DFT results

[TASK] N on O's site with added F near the interface of amorphous SiO2 on amorphous InGaZnO4 (model 2), 3.5 Å into the amorphous InGaZnO4 from interface 1 (remark: one site in one model; a metastable level in HSE06; the glass itself may hold the carrier; includes a wider rearrangement of the stack; the same calculation in HSE06 missed its lab check): +1/0 trap level above the valence band edge of amorphous InGaZnO4 = 1.61 eV, 0/-1 trap level above the valence band edge of amorphous InGaZnO4 = 1.64 eV, -1/-2 trap level above the valence band edge of amorphous InGaZnO4 = 0.55 eV
[PBE0-D3(BJ)] gaseous TaBr4: distance from the central Ta to the ligand Br atom = 2.410 angstrom, IAO partial charge of the central Ta atom = 0.98 e, QTAIM atomic charge q(Ta) at the central atom = 2.02 e
[harmonic transition-state theory on RPBE//rev-vdW-DF2] reaction Ru(dmpd)2* → Ru(CH3C(CH)CHC(CH2)CH3)(dmpd)* + H* on Ru(0001) precovered with 7.5 NH per nm², 1.59 nm² cell, dmpd: 2,4-dimethylpentadienyl (remark: the barrier may be too high, as the path starts above the reactants' lowest state; may be too fast, as any rise to the separated fragments isn't counted; the reactant is unbound in this method, so this means little): lg(k_fwd/s⁻¹) at 200 °C = -0.5, lg(k_fwd/s⁻¹) at 300 °C = 1.8, lg(k_fwd/s⁻¹) at 400 °C = 3.4
[B2GP-PLYP-D3(BJ)//ωB97X-D3(BJ)] gas-phase dissociative electron attachment e⁻ + SiCl2(OMe) → SiCl(OMe) + Cl⁻ (remark: not checked against measurements): thermodynamic threshold energy at 0 K = -0.82 eV
[ωB97M-V//ωB97X-D3(BJ)] gaseous Mo(CO)(CNMe), name: carbonyl(methyl isocyanide)molybdenum (remark: a ground state's spin is unsure): molybdenum 4d content of the orbital vacated by vertical electron removal = 71 %, oxygen 2p content of the orbital vacated by vertical electron removal = 14 %, carbon 2p content of the orbital vacated by vertical electron removal = 10 %, rms radius of the orbital vacated by ionization without geometry relaxation = 1.6 angstrom
[r2SCAN on r2SCAN+rVV10 geometries] HfO2 (amorphous, 6.7 surface OH per nm²), B atom (bonded to 3 F, and to O of the surface) of intact adsorbed BF3, coverage 0.84 per nm² (remark: one small patch, and a learned potential made the glass; a bond of the surface opens): Bader atomic charge q(B) in the electronic ground state = 2.45 e, final-state partial charge on B from Bader analysis, including the charge of the core hole = 2.29 e, Bader electrons gained by the adsorbate upon core-hole creation (overestimates the charge transfer) = 0.48
[HSE] O vacancy near the interface of monoclinic-phase HfO2(001) on an amorphous SiO2 layer, 6.0 Å into the amorphous SiO2 from interface 1, total charge 0, reaction: Si-Si + H2 → Si-H + H-Si (remark: one path at one site in one model; an end point may not be fully relaxed; not checked against measurements): ΔETS vs. neutral site + H2(g) = 2.64 eV, formation energy of the final state from the neutral site and gas-phase H2 = 0.14 eV
[r2SCAN-D4/SMD//B3LYP-D4 with 12 explicit outer waters] deprotonation of [NiF2(H2O)4] to [NiF2(OH)(H2O)3]⁻ and H⁺ in aqueous solution (remark: the same calculation in ωB97M-V/SMD missed its lab check; the method's mean absolute error on like measurements is 2.6 log units): acid dissociation constant (pKa) at 25 °C = 8.5
[r2SCAN+rVV10] acetylacetone (enol) adsorbed on a free monolayer of MoS2, with one top S in 16 missing, coverage 0.72 per nm², intact: slab deformation energy = 0.00 eV, E_def(adsorbate) = 0.00 eV, ΔE_int of the deformed adsorbate and slab = -0.55 eV, adsorption energy contribution from nonlocal vdW correlation = -0.38 eV
[LAK on r2SCAN geometries] reduced-density amorphous InGaZnO4 (ρ = 5.53 g cm⁻³), O atom (bonded to 1 In, 1 Ga and 1 Zn; to 2 In, 1 Ga and 1 Zn without the defect; 3.47 Å from the defect) at an O vacancy holding two H (charge 0; as two H on metals; the missing O was bonded to 3 In and 1 Ga; nearest metals Ga at 1.9 Å, In at 2.3 Å, In at 2.4 Å, In at 2.8 Å and In at 3.6 Å) (remark: such values missed their lab check; a learned potential made the glass; includes a lasting rearrangement of the glass): C_Q(¹⁷O) = 3.25 MHz
[r²SCAN] Σ3 (441)/(225) asymmetric tilt grain boundary about [1-10] in RuAl (CsCl structure): radius of the largest sphere that contains no nucleus = 2.09 angstrom
[ωB97X-D3(BJ)] gaseous Ga(CF3)3, name: tris(trifluoromethyl)gallium: distance between the central Ga atom and a coordinating C atom = 2.017 angstrom, angle between two Ga–C bonds = 120 deg
[r2SCAN-D4//ωB97X-D3(BJ)] the gas-phase dissociative electron attachment e⁻ + CoCl → Co⁻ + Cl (remark: not checked against measurements; the double hybrid and the other functionals disagree): thermodynamic threshold energy at 0 K = 3.05 eV
[r2SCAN+rVV10] Si(110) with a full monolayer of H, one bound to each top Si atom, Cl atom (in ClMoO2; bonded to Mo) of the adsorbed product of the step Si-H* + MoO2Cl2 → Si-MoO2Cl* + HCl, coverage 0.80 per nm² (remark: the product may have lower forms): internuclear distance of the chlorine-molybdenum bond = 2.26 angstrom, vertical position with respect to the top non-H surface atom prior to adsorption = 3.7 angstrom
[r2SCAN+rVV10] wurtzite cadmium sulphide, Fe at an interstitial site (remark: a lower state may be missing): number of unpaired electrons per defect of charge +2 = 4, number of unpaired electrons per defect of charge +1 = 3, on-site magnetic moment of Fe in the +2 charge state, integrated over the PAW sphere = 3.35 μB, on-site magnetic moment of Fe in the +1 charge state, integrated over the PAW sphere = 2.86 μB
[DFT-LDA] anatase-phase TiO2 with 2 Y substituted for Ti and 1 O atom removed in a cell of 24 formula units, lowest arrangement found, stress-free (remark: the same calculation in r2SCAN+rVV10 missed its lab check; the rutile cell can't hold a distortion that may lower it; these methods wrongly put other TiO2 phases below rutile): ΔE vs. rutile = -43.7 meV per formula unit
[r²SCAN] Si3Ge (P-4m2) with Ga on 2.08% of the Ge sites (2.5×10²⁰ cm⁻³), ordered alloy, periodic array of neutral dopants, at the undoped r2SCAN lattice, no spin-orbit coupling (remark: not checked against measurements): energy of the conduction valley at 0.33 of the way from Γ to Z relative to the band edge (undoped host) = 0.189 eV, change on doping in the energy of the conduction valley at 0.33 of the way from Γ to Z relative to the band edge = -0.006 eV
[LDA on r2SCAN+rVV10 geometries] substitutional Sc on the Al site with a paired N vacancy at the 180° domain boundary on the (21-30) plane in wurtzite AlN, an IDB* with a kink every 2½ cells, whose step moves those kinks, charge +1, defect at (0.333, 0.667, 0) and (0.333, 0.667, -0.5) of the non-polar parent's cell, one defect per 82 Å² of wall (remark: not checked against measurements; uncorrected for its images' field, which can attract the wall): defect binding energy at the domain wall, where positive values favor binding = 0.291 eV, magnitude of the defect energy difference between the two domains = 0.189 eV
[HSE06 ΔSCF on r2SCAN+rVV10 geometries] amorphous SiO2 bearing 4.1 silicon-bound CH3 groups per square nanometer, B atom (in BF2; bonded to 2 F, and to C of the surface) of reacted BF3 (split into CH3BF2 (with CH3 from the slab, with no bond to the surface) and F (on Si)), coverage 0.69 per nm² (remark: not checked against measurements; one small patch, and a learned potential made the glass; other products may be lower): B 1s XPS peak shift in binding energy, referenced to B with 3 bonded F neighbours in BF3 vapour = -4.30 eV
[scalar-relativistic ωB97M-V] pair of neutral Na and Ti atoms in vacuum, lowest electronic state found, relative to the separate atoms (remark: not checked against measurements): two-body interaction energy at 2.6 Å separation = -0.155 eV
[harmonic transition-state theory on optB88-vdW//rev-vdW-DF2] the reaction Al(CH3CH(CH2)CH3)I2* → Al(CH3CH(CH2)CH3)I* + I* on Al-terminated θ-CuAl2(001) (remark: the same calculation in rev-vdW-DF2 missed its lab check on barriers): lg(k_fwd/s⁻¹) at 200 °C = 10.8, lg(k_fwd/s⁻¹) at 300 °C = 11.2, lg(k_fwd/s⁻¹) at 400 °C = 11.4, log10 of the backward rate constant in site⁻¹ s⁻¹ at 300 °C and unit coverages = 12.1, log10 of the reactive sticking probability at 300 °C = 0.0
[r2SCAN+rVV10] Mo(110) + 0.9 F nm⁻² (terrace), etch step *MoO + *F → MoOF(g) (the Mo is an adatom, and takes F from the terrace), 1.12 nm² cell (remark: not checked against measurements; a higher saddle may lie on the way; the open-shell product is less sure): overall activation energy with desorption included, taken as the largest climb from any state to a later one = 5.45 eV
[r²SCAN] O vacancy in the vicinity of the a-InGa3Zn2O8/a-HfO2 interface, 6.3 Å into the amorphous InGa3Zn2O8 from interface 2, at a site bonded to 3 Ga + 1 Zn, Fermi level at the VBM of amorphous InGa3Zn2O8, against O2 molecules (remark: one site in one model; a nearby site is lower; a lower state of another sort isn't counted; a lower structure may be missing; not checked against measurements): formation energy (q = +2) = 1.28 eV
[PBE0-D3(BJ)//ωB97X-D3(BJ)] gas-phase RuCl(CO) fragmentation yielding RuCl and CO (remark: not checked against measurements; a ground state's spin is unsure): bond dissociation energy (BDE) at 0 K = 2.02 eV
[LAK] BaAl2Si2 (Pnma, orthorhombic), r2SCAN structure, axes b < a < c (remark: its Fermi surface is small, so slight doping could change this greatly): ballistic conductance per unit area across the (001) plane = 0.0104 ×10¹⁵ S/m², ballistic conductance per unit area across the (100) plane = 0.0162 ×10¹⁵ S/m², ballistic conductance per unit area across the (010) plane = 0.0262 ×10¹⁵ S/m², ballistic conductance per unit area across the (110) plane = 0.0251 ×10¹⁵ S/m², ballistic conductance per unit area across the (101) plane = 0.0144 ×10¹⁵ S/m², ballistic conductance per unit area across the (011) plane = 0.0248 ×10¹⁵ S/m²
[r²SCAN] amorphous mixed oxide of indium, gallium and zinc in the atomic proportions 1:3:6, Zn atom (bonded to 4 O and 1 H; to 4 O without the defect; 1.71 Å from the defect) at interstitial H (charge -1; as H on metal; nearest metals Zn at 1.6 Å, Zn at 1.7 Å, Ga at 2.3 Å, Zn at 2.8 Å and In at 3.1 Å) (remark: not checked against measurements; a learned potential made the glass; usually not the lowest form at this charge; without the cell's charged background, about 0.2 eV higher per unit of positive charge; with the core hole its sign may differ): Zn 1s binding energy shift without final-state effects, relative to the Zn average in the defect-free film = 0.07 eV, Zn 1s binding energy shift without final-state effects, relative to the same atom in the absence of the defect = -0.31 eV
[PBEsol ΔSCF on r2SCAN+rVV10 geometries] clean W(110) surface, surface W atom (bonded to 10 W, and to Cl of the adsorbate; level with the adsorbate-free surface's top heavy atom; one of 5 alike) beside reacted Si2Cl6 (split into ClSi (on W), Cl2Si (on W) and 3 × Cl (on W)), coverage 0.88 per nm² (remark: its lab check passed, but had no case like this; other products may be lower): tungsten 4f7/2 electron binding energy below the Fermi level after calibration against a single experimental peak = 31.23 eV, tungsten 4f7/2 core-electron binding energy shift (ΔCEBE) from the same level in the substrate = -0.16 eV
[ωB97X-D3(BJ)] reaction of InCl3 with HCOOH to form In(HCOO)Cl2 and HCl in the gas phase: entropy of activation at 298 K and 1 bar (singlet pathway, from separated reactants) = -156.2 J/(mol K), ZPVE term in the enthalpy barrier for the singlet channel with respect to infinitely separated reactants = -6.8 kJ/mol
[LAK on r2SCAN geometries] amorphous mixed oxide of indium, gallium and zinc in the atomic proportions 1:1:2, O atom (bonded to 2 In and 2 Zn; 3.24 Å from the defect) at an O vacancy (charge +2; the missing O was bonded to 2 In and 2 Zn; nearest metals In at 2.0 Å, Zn at 2.4 Å, In at 2.5 Å, Zn at 3.2 Å and Zn at 3.3 Å) (remark: such values missed their lab check; a learned potential made the glass; includes a lasting rearrangement of the glass; the sign means little, as η is near 1): C_Q(¹⁷O) = -1.55 MHz
[LAK on r2SCAN geometries] amorphous mixed oxide of indium, gallium and zinc in the atomic proportions 5:1:3, In atom (bonded to 5 O at 2.10 to 2.17 Å), defect-free, quenched sample 2 (remark: such values missed their lab check, which had only other elements; a learned potential made the glass): indium-115 quadrupolar coupling C_Q = 273 MHz
[HSE06 at r2SCAN's lattice] β-silicon nitride, defect pair of a missing N atom and B incorporated on the Si sublattice, charge +2, Cs symmetry: interatomic distance d_B–N from the defect B, averaged over 3 adjacent N atoms = 1.487 angstrom
[HSE06 ΔSCF] all-amorphous Al2O3-on-InGaZn4O7 stack, O atom (bonded to 2 Al at 1.75 to 1.78 Å and 1 Zn at 1.97 Å; 0.2 Å into the amorphous InGaZn4O7 from the interface) in a stack (remark: atoms' shifts narrowly missed their lab check; one small model of the interface): O 1s CLS vs. mean BE inside a-InGaZn4O7 = 0.33 eV